Formula; Symmetry; Case; Theory; Remark; Electron effective mass [electron masses]
Li2CO3; P21/m; -; DFT (PBEsol); -; 1.62
Pb6Te2SSe3; Cm; -; revTPSS; doubtful: the gap is so narrow that the bands may be inverted; 0.16
BN; P-6m2; -; rev-vdW-DF2; -; 0.85
Mg3Cd2Be3S8; Cmm2; -; DFT (PBEsol); -; 0.26
CuInW2O8; C2/c, No. 15; -; DFT-LDA; doubtful; 1.39
GaTe; R3m, No. 160; freestanding sheet, 3 layers; rSCAN; -; 0.26
HfPtS4; P2/m, No. 10; -; rev-vdW-DF2; -; 0.43
Sn2GeSe6; R-3; -; MS2; -; 0.27